Computed values

[r2SCAN meta-GGA] orthorhombic Na2Ga2GeS6 [Fdd2]: wavenumber ν̃ of the most intense IR line = 362 cm-1, maximum IR mode intensity = 304 km/mol, total infrared absorption intensity = 3018 km/mol, frequency of the highest polar LO mode = 417 cm-1
[r2SCAN+U and HSE06] rhombohedral MgMn3O7 [R-3]: wavenumber ν̃ of the most intense IR line = 452 cm-1, maximum IR mode intensity = 4686 km/mol, total infrared absorption intensity = 10323 km/mol, frequency of the highest polar LO mode = 748 cm-1
[r2SCAN+rVV10 and r2SCAN] Ca(SCN)2·4H2O [P3221]: wavenumber ν̃ of the most intense IR line = 3574 cm-1, maximum IR mode intensity = 1924 km/mol, total infrared absorption intensity = 13470 km/mol, frequency of the highest polar LO mode = 3633 cm-1
[r2SCAN meta-GGA] La3WO6Cl3 [P63/m]: wavenumber ν̃ of the most intense IR line = 322 cm-1, maximum IR mode intensity = 2602 km/mol, total infrared absorption intensity = 9984 km/mol, frequency of the highest polar LO mode = 657 cm-1
[r2SCAN meta-GGA] perovskite calcium hafnium oxide: wavenumber ν̃ of the most intense IR line = 516 cm-1, maximum IR mode intensity = 556 km/mol, total infrared absorption intensity = 5418 km/mol, frequency of the highest polar LO mode = 718 cm-1
[r2SCAN meta-GGA] hexagonal BaZn(BO3)F [P-6]: wavenumber ν̃ of the most intense IR line = 1252 cm-1, maximum IR mode intensity = 2645 km/mol, total infrared absorption intensity = 4106 km/mol, frequency of the highest polar LO mode = 1348 cm-1
[r2SCAN meta-GGA] Cs3Ta(O2)4 [I-42m]: wavenumber ν̃ of the most intense IR line = 405 cm-1, maximum IR mode intensity = 630 km/mol, total infrared absorption intensity = 2413 km/mol, frequency of the highest polar LO mode = 882 cm-1
[r2SCAN meta-GGA] CaYCuSe2S [Cmcm]: wavenumber ν̃ of the most intense IR line = 166 cm-1, maximum IR mode intensity = 465 km/mol, total infrared absorption intensity = 2048 km/mol, frequency of the highest polar LO mode = 289 cm-1